Within PBE, TiWN2 (P4/mmm) is found to have a density of 10.88 g/cm³, a mean distance to the nearest neighbour of 2.147 Å, a lattice constant a of 3.039 Å, a lattice constant c of 4.293 Å and a mean distance from the W site to its 6 nearest neighbours of 2.148 Å.
ordered NaGa0.5Al0.5O2 (Pc) was studied in r2SCAN, where its hole mass (harmonic mean over directions) equals 3.140 m_e.
Within mBJ, ordered Sn0.5Si0.5O2 (Cmmm) (+1.5% (001) biaxial strain, out-of-plane dimension fixed) is found to have a computed smallest direct gap of 3.239 eV.
La3Mn3Al2C2 (P-4m2) (at p = 4 GPa) was studied in PBEsol, where its volume equals 18.0 Å³ per atom.